Simulation summary

Task: estimate the binary-encounter-Bethe (BEB) theory on Hartree-Fock orbitals with an ωB97M-V threshold result for gaseous Te(CF3)Cl (name: chloro(trifluoromethyl)tellurium) (remark: not checked against measurements).
Answer: electron-impact ionization rate constant (Maxwellian EEDF, T<sub>e</sub> = 2 eV) 3.3e-16 m³/s, electron-impact ionization rate constant (Maxwellian EEDF, T<sub>e</sub> = 3 eV) 2.4e-15 m³/s, electron-impact ionization rate constant (Maxwellian EEDF, T<sub>e</sub> = 5 eV) 1.4e-14 m³/s and electron-impact ionization rate constant (Maxwellian EEDF, T<sub>e</sub> = 10 eV) 7.3e-14 m³/s

Q: What does DD-RSH-CAM give for Cr at the Al position in ordered In<sub>0.125</sub>Al<sub>0.875</sub>N in Cm, monoclinic (chemically ordered alloy, 4b site, 4 N neighbors, mean bond length 1.89 Å) (remark: less sure for a partly filled d or f shell; this method missed its lab check)?
A: The (1+/0) thermodynamic transition level above the valence band edge is 2.22 eV, the (1+/0) thermodynamic transition level below the conduction band edge is 3.01 eV, the (0/1-) thermodynamic transition level above the valence band edge is 3.94 eV and the (0/1-) thermodynamic transition level below the conduction band edge is 1.29 eV.